Simulation summary

BeF3Rb in P212121 by DFT (r2SCAN) -> me* (DOS) 0.58 m_e, effective density of states at the conduction band edge at 300 K 1.1e+19 per cm³, energy offset of the second conduction band from the first 0.88 eV, hole effective mass 15 m_e, hole density-of-states effective mass 19 m_e, effective density of states for holes at T = 300 K 2e+21 per cm³
F2MnO8P2V in P-1 by r²SCAN+U -> me* (DOS) 5.4 m_e, effective density of states at the conduction band edge at 300 K 3.2e+20 per cm³, energy distance to the next-lowest conduction band with the same spin orientation 0.01 eV, hole effective mass 5.1 m_e, hole density-of-states effective mass 6.5 m_e, effective density of states for holes at T = 300 K 4.2e+20 per cm³